First-principles data

formula	system	theory	remark	mean energy change of the reaction on going from zero to this coverage [eV]
Ge(111)–H (one H per surface Ge) after uptake of 21.7 O per nm²	reaction O(g) → O(surface), simulation cell with a 1.25 nm² cross-section parallel to the surface	HSE06//r2SCAN+rVV10	r2SCAN+rVV10 missed its lab check on metals; a rebuilt layer, which a real surface needn't reach	-5.20